With r2SCAN, we obtain for ordered In₀.₃Ga₀.₇ (C2/m) a bandwidth of hyperbolic dispersion of 0.00 eV and a ⟨ε_2^inter⟩ (800–2500 nm) of 104. With r²SCAN+rVV10, we obtain for C₇H₈BrNO₂S (P2₁/c) an EFG tensor eigenvalue V_zz for N of -9.66 ×10²¹ V/m², a (V_xx − V_yy)/V_zz at the N site of 0.32, a magnitude of C_Q(N) of 4.78 MHz, a highest pure quadrupole resonance frequency of nitrogen of 3.97 MHz, an EFG tensor eigenvalue V_zz for S of 4.11 ×10²¹ V/m² and a (V_xx − V_yy)/V_zz at the S site of 0.45. With r²SCAN+U, we obtain for Sr₂Cu₂GaAlO₇ (Ima2) a mean atoms-in-molecules (AIM) charge on Sr of 1.61 e, a mean atoms-in-molecules (AIM) charge on Cu of 1.11 e, a mean atoms-in-molecules (AIM) charge on Ga of 1.84 e, a mean atoms-in-molecules (AIM) charge on Al of 2.56 e and a mean atoms-in-molecules (AIM) charge on O of -1.41 e. Calculations on Mg₂ZrO₄ (C2/m) with GW (G₀W₀@r²SCAN) yield a calculated band gap of 6.59 eV. With r2SCAN, we obtain for La₃Pd₄Au₂ (C2/m) a mean La Bader volume of 21.6 Å3, a mean Pd Bader volume of 22.8 Å3 and a mean Au Bader volume of 25.5 Å3. With r²SCAN+rVV10, we obtain for K₂NaSbCl₆ (P2₁/c) a band center ε_3p − E_VBM of occupied Cl states of -2.10 eV. Calculations on ZrVRu₂ (Fm3̄m) with r2SCAN yield an absorptive part of the interband relative permittivity at 0.5 eV of 53, an absorptive part of the interband relative permittivity at 0.75 eV of 46, an absorptive part of the interband relative permittivity at 1 eV of 37, an absorptive part of the interband relative permittivity at 1.25 eV of 34, an absorptive part of the interband relative permittivity at 1.5 eV of 32 and an absorptive part of the interband relative permittivity at 2 eV of 36. With r²SCAN+U, we obtain for BiCrO₄ (Cmmm) a volume of 11.8 A^3/atom.